First-principles data

SrCaZr2O6 (I-42m); TPSS (remark: doubtful: it includes the strain energy of another functional's geometry); energy of mixing from SrZrO3 and CaZrO3 in the I4/mcm structure: -0.611 meV/atom